First-principles data

| crystal | space group | system | functional | remark | result |
|---|---|---|---|---|---|
| alpha-Al2O3 | R-3c | interstitial Ni, net spin 1 μB at charge -1 and 0 μB at charge -2 | DD-r²SCAN | one charge is never the lowest (negative U); such values missed their lab check | vertical optical transition energy for electron ionization at q = -2 4.00 eV; vertical emission energy for recombination of a valence band hole with the defect in charge state -2 6.15 eV |
| hafnium zirconium oxide (HfZrO$_{4}$) | Pc, monoclinic | yttrium–hydrogen complex (Y$_{\mathrm{Zr}}$–H$_{\mathrm{i}}$), spin-polarized, total moment 1 μB at charge state +1 and 0 μB at charge state 0, not the lowest-energy structure but a metastable one at charge state 0 | DD-r²SCAN | the same atoms are lower as another defect; the host also self-traps holes; such values missed their lab check | vertical hole photoionization energy of the defect in charge state +1 2.26 eV |
| cubic Y2O3 | Ia-3 | Sb on Y's site, on the Y site with 6 O neighbours at a mean 2.28 Å, net spin 1 μB at charge -1 and 0 μB at charge -2 | r²SCAN | one charge is never the lowest (negative U); such energies were too low in their lab check | vertical optical transition energy for electron ionization at q = -2 2.17 eV |
| monoclinic ZrO2 | P21/c | Tc on Zr's site, net spin 2 μB at charge -1 and 1 μB at charge -2 | r²SCAN | the spin is unsure; such energies were too low in their lab check | vertical optical transition energy for electron ionization at q = -2 0.87 eV |
| 4H-SiC | P63mc | N on C's site next to O on C's site, on the hexagonal site of C and the quasi-cubic site of C, net spin 1 μB at charge 0 and 0 μB at charge -1, in a metastable form at charge 0 | r²SCAN | one charge is never the lowest (negative U); it has rearranged away from the named sites; such energies were too low in their lab check | vertical optical transition energy for electron ionization at q = -1 0.95 eV; vertical emission energy for recombination of a valence band hole with the defect in charge state -1 1.66 eV |